Calculated properties

amorphous HfO$_2$ surface with an OH density of 6.7 nm⁻², reaction O-H* + Hf(NEtMe)4 → O-Hf(NEtMe)3* + HNEtMe (Hf(NEtMe)4 = tetrakis(ethylmethylamido)hafnium) at a full inhibitor layer of aniline (bound by aniline + OH* → C6H6N* + H2O; 4.2 per nm²), less one molecule per cell,, 1.19 nm² cell, gas at 10 Pa; transition-state theory on ωB97M-V//r²SCAN+rVV10 (remark: not checked against measurements; a surface atom is drawn up, over an unknown barrier; an unconfirmed saddle; crowded by its periodic images; one patch of a glass that a learned potential made; with estimated vibrations); log10 of the net rate per site in s⁻¹ at 150 °C, for this reaction in the absence of competing ones -8.3; log10 of the net rate per site in s⁻¹ at 250 °C, for this reaction in the absence of competing ones -7.6; log10 of the net rate per site in s⁻¹ at 350 °C, for this reaction in the absence of competing ones -7.1